Ta8Pd [I4/mmm, #139] was studied in PET-MAD-S 1.6 (machine-learned potential), where its energy of formation equals -0.09 eV per atom. Within HSE06 hybrid DFT, KAuO2 [C2/m] is found to have an energy of formation of -0.75 eV per atom. Ag3TaS3Te [R3m] was studied in rSCAN (remark: doubtful: it includes the strain energy of another functional's geometry), where its energy of formation equals -0.53 eV per atom. Within HSE06 hybrid DFT, Ag2CdGeS4 [I-4, #82] (remark: doubtful: it includes the strain energy of another functional's geometry) is found to have an energy of formation of -0.46 eV per atom.